Simulation summary

[ωB97M(2) with measured sublimation enthalpies] reaction MoH2(EtCp)2(g) + 28/3 O3(g) → Mo(s) + 14 CO2(g) + 10 H2(g) (remark: the same calculation in ωB97M-V missed its lab check): reaction enthalpy at 298 K = -74.58 eV
[ωB97M(2) with measured sublimation enthalpies] reaction Ir(acac)3(g) + 9/2 H2(g) → Ir(s) + 3 CH3CHCH2(g) + 3 CH2CO(g) + 3 H2O(g), acac: acetylacetonate (remark: the same calculation in ωB97M-V missed its lab check): reaction enthalpy at 298 K = 3.21 eV
[ωB97M-V with measured sublimation enthalpies] the reaction Ru(acac)2(CO)2(g) → Ru(s) + 5/2 C2H4(g) + 6 CO(g) + CH4(g), acac: acetylacetonate (remark: this method missed its lab check): reaction enthalpy at 298 K = 4.90 eV
[ωB97M(2) with measured sublimation enthalpies] reaction Rh(acac)(cod)(g) + 23/4 HCHO(g) → Rh(s) + 27/4 CH2CO(g) + CO(g) + 17/4 CH4(g), acac: acetylacetonate, cod: 1,5-cyclooctadiene (remark: the same calculation in ωB97M-V missed its lab check): reaction enthalpy at 298 K = 1.50 eV